{"compound": "Ga3InMg4Sb4Se4", "space_group": "Pm, monoclinic", "method": "r2SCAN+rVV10", "cell volume per atom [Å3/atom]": 28.3}
{"compound": "B2MoO6Sc", "space_group": "R-3, rhombohedral", "method": "hybrid DFT (HSE06)", "calculated E_g^dir [eV]": 3.70}
{"compound": "ZrSnO4", "space_group": "Pmmm", "method": "hybrid DFT (HSE06)", "cell volume per atom [Å3/atom]": 12.4}
{"compound": "CoGa3Na4O8", "space_group": "R-3m, rhombohedral", "method": "r2SCAN+rVV10", "E_form [eV atom⁻¹]": -1.94}
{"compound": "Na2ZnSiS4", "space_group": "Pc", "method": "hybrid DFT (HSE06)", "calculated bandgap energy [eV]": 4.33}
{"compound": "AcLa2O12Ta3", "space_group": "Cmc21, orthorhombic", "method": "DFT (r2SCAN)", "total magnetic moment per atom [μ_B/atom]": 0.00}
{"compound": "Ge3LaOs", "space_group": "I4mm, tetragonal", "method": "DFT (r2SCAN)", "logarithmic average phonon frequency ω_log in r2SCAN [meV]": 14.4, "λ_L (clean limit, r2SCAN) [nm]": 62, "ξ_clean (r²SCAN) [nm]": 2267, "electron–phonon coupling constant times mean square phonon energy [meV²]": 111}
{"compound": "Ag2Pb2SeTe2", "space_group": "R-3m, rhombohedral", "method": "r2SCAN+rVV10", "B_0 [GPa]": 52}
{"compound": "HgTc2O8", "space_group": "P-3", "method": "DD-r2SCANH with spin-orbit coupling", "difference between the lowest direct and fundamental band gaps (E_dir − E_g) in DD-r2SCANH [eV]": 0.16}
{"compound": "CrNiSb2(01-12) surface", "space_group": "P-3m1, trigonal", "method": "DFT (r2SCAN)", "vacuum work function [eV]": 4.54}
{"compound": "AgAu2KNa2Se3", "space_group": "C2/m, monoclinic", "method": "r2SCANh", "total magnetic moment per atom [μ_B/atom]": 0.00}
{"compound": "orthorhombic BiSbSe3", "space_group": "Pnma, orthorhombic", "method": "r2SCAN+rVV10, without spin-orbit coupling, averaged at 300 K, over all directions", "direction-averaged hole mass [m₀]": 1.39}
{"compound": "Ba3Ge2La2Se4", "space_group": "R3m, rhombohedral", "method": "r2SCAN+rVV10", "lowest optical phonon frequency at Γ [cm⁻¹]": 41, "maximum zone-center phonon frequency without the nonanalytic correction [cm⁻¹]": 175}
{"compound": "Br5CaLi", "space_group": "Pnma, orthorhombic", "method": "DFT (r2SCAN)", "remark": "without LO-TO splitting", "highest phonon wavenumber at q = 0 (without LO–TO splitting) [cm⁻¹]": 314}
{"compound": "AgSbTe2", "space_group": "P-421m", "method": "hybrid DFT (HSE06)", "calculated E_g^dir [eV]": 0.35}
{"compound": "Sr4As2O", "space_group": "I4/mmm", "method": "r2SCANh", "remark": "without LO-TO splitting", "highest phonon wavenumber at q = 0 (without LO–TO splitting) [cm⁻¹]": 360}
{"compound": "Ac3O3Sb", "space_group": "Pnma, orthorhombic", "method": "DFT (r2SCAN)", "B_0 [GPa]": 78}
{"compound": "Nd2CuO4-type La2O4Pd", "method": "DFT (r2SCAN)", "mass per unit volume [g/cm3]": 7.11, "energy above the convex hull of competing phases [meV atom⁻¹]": 40, "density of states at the Fermi level [per eV per atom]": 0.41, "experiment": "density 7.177 g/cm³ (powder, X-ray)"}
{"compound": "As6MoSi12(0001) surface", "space_group": "R-3, rhombohedral", "method": "DFT (r2SCAN)", "vacuum work function [eV]": 3.68}
{"compound": "LiO2Ti", "space_group": "Fddd, orthorhombic", "method": "r2SCAN+U", "B_0 [GPa]": 137}
{"compound": "AlGe2P", "space_group": "Pmm2, orthorhombic", "method": "DFT (r2SCAN)", "total magnetic moment per atom [μ_B/atom]": 0.00}
{"compound": "O11Sn4W", "space_group": "P-1, triclinic", "method": "DFT (r2SCAN)", "shear modulus [GPa]": 83, "elastic modulus [GPa]": 214}
{"compound": "Al2AsGeK", "space_group": "Pnma, orthorhombic", "method": "r2SCAN+rVV10", "total magnetic moment per atom [μ_B/atom]": 0.00}
{"compound": "Cu2GeMg", "space_group": "I41/amd, tetragonal", "method": "DFT (r2SCAN)", "mass per unit volume [g/cm3]": 6.12, "energy above the convex hull of competing phases [meV atom⁻¹]": 28, "energy of cohesion [eV atom⁻¹]": 3.48, "density of states at the Fermi level [per eV per atom]": 0.26}